Q: What does PBE0-D3(BJ)//ωB97X-D3(BJ) give for the gas-phase dissociative ionization e⁻ + TiH2 → TiH + H⁺ + 2 e⁻ (remark: not checked against measurements)?
A: The thermochemical reaction threshold ΔE(0 K) is 16.18 eV.

Task: estimate the PBE0-D3(BJ)//ωB97X-D3(BJ) result for the gas-phase dissociative ionization e⁻ + AlMe2(CF3) → AlMe(CF3)⁺ (rearranged) + CH3 + 2 e⁻ (remark: not checked against measurements).
Answer: thermochemical reaction threshold ΔE(0 K) 9.46 eV

Task: estimate the B2GP-PLYP-D3(BJ)//ωB97X-D3(BJ) result for the gas-phase dissociative ionization e⁻ + AlCl(SMe) → AlCl⁺ + SMe + 2 e⁻ (remark: not checked against measurements).
Answer: thermochemical reaction threshold ΔE(0 K) 10.93 eV

Q: What does CCSD(T)//ωB97X-D3(BJ) give for the gas-phase dissociative electron attachment e⁻ + SiF(OH)2 → Si(OH)2 + F⁻ (remark: not checked against measurements)?
A: The thermochemical reaction threshold ΔE(0 K) is 1.20 eV.

Task: estimate the r2SCAN-D4//ωB97X-D3(BJ) result for the gas-phase electron-impact dissociative ionization e + S3 → S2⁺ + S + 2e (parent molecule: trisulfur) (remark: not checked against measurements).
Answer: thermochemical reaction threshold ΔE(0 K) 12.25 eV

Task: estimate the PBE0-D3(BJ)//ωB97X-D3(BJ) result for the gas-phase dissociative ionization e⁻ + ZnEt2(NHMe2) → ZnEt2⁺ + HNMe2 + 2 e⁻ (remark: not checked against measurements).
Answer: thermochemical reaction threshold ΔE(0 K) 8.34 eV

Q: What does PBE0-D3(BJ)//ωB97X-D3(BJ) give for the gas-phase dissociative electron attachment e⁻ + Rh(Me-amd)(cod) → Rh(cod) + Me-amd⁻ (Me-amd: N,N'-dimethylacetamidinato, cod: 1,5-cyclooctadiene) (remark: not checked against measurements)?
A: The thermochemical reaction threshold ΔE(0 K) is 2.16 eV.

Task: estimate the ωB97M-V//ωB97X-D3(BJ) result for the gas-phase electron-impact dissociative ionization FeOF2 + e⁻ → F⁺ + FeOF + 2e⁻ (remark: not checked against measurements; the double hybrid and the other functionals disagree; a ground state's spin is unsure).
Answer: thermochemical reaction threshold ΔE(0 K) 20.86 eV